Computed values

compound	symmetry	method	bulk modulus [GPa]
Y2Th4SnSe12	P-31m	r2SCAN+rVV10	30
monoclinic TiTeO5	P21/c, no. 14	r2SCAN	134
tetragonal TaIr5Zn2	I4/mmm, no. 139	PBEsol	277
monoclinic CaNiGe	P21/c, no. 14	r2SCAN	61
monoclinic Na3Cd2SbO6	C2/c, no. 15	r2SCAN	93
orthorhombic La2ThScNi3Cu	Pmm2, no. 25	r2SCAN	62
triclinic Na2Ca6Mn8Si15H3O42(BO3)	P1, no. 1	r2SCAN+U	92
triclinic Mg11Zn4TiS16	P1, no. 1	r2SCAN	64
triclinic Ca4Sc7HfZr4AsS23	P1, no. 1	r2SCAN	48
triclinic CaY12Zr2MoO24	P-1, no. 2	r2SCAN	145
triclinic Zn2Fe3(SeO4)6	P-1, no. 2	r2SCAN+U	30
triclinic GdY6HfSi8O28	P1, no. 1	r2SCAN	116
NbRh3Pd2	R3m	r2SCAN	236
triclinic Ru3Nb5O16	P1, no. 1	r2SCAN	205
trigonal Rb3BaIn2Hf2SbO12	P3m1, no. 156	PBEsol	137
rhombohedral Zr3Pd2N2	R-3m, no. 166	PBEsol	183
tetragonal Y2GeWO8	I-4m2, no. 119	r2SCAN	140
SrIrSb	Pnma	r2SCAN+rVV10	98
Ti12Al7Si17	Amm2	PBEsol	134
orthorhombic TiPdSi	Pnma, no. 62	r2SCAN	179
trigonal ordered Na0.5Li0.5CdAlF6	P312, no. 149	r2SCAN+rVV10	85
AgAl3V2O10	R-3m	r2SCAN+rVV10	99
triclinic La3Mg3HfTaO12	P1, no. 1	r2SCAN	147
monoclinic NiV2O6	C2/m, no. 12	r2SCAN+U+rVV10	103